Calculated properties

compound & space group & case & functional & substitution energy [eV] \\
\hline
MgZn4SSe4 & R3m & B substituting for Zn (site 2 of 4), 1 in 12 & PBEsol & 3.5 \\
GeSi2N4 & R3m, rhombohedral & O-on-N substitution (O_N) (site 4 of 4), 1 in 16 & MACE-MPA-0 (machine-learned potential) & -1.8 \\
SiGe2C & P-4m2, tetragonal & In-on-Si substitution (In_Si), 1 in 8 & PBE & 1.7 \\
WTi3C4 & R-3m & Hf substituting for Ti (site 2 of 2), 1 in 12 & MACE-MPA-0 (machine-learned potential) & 0.2 \\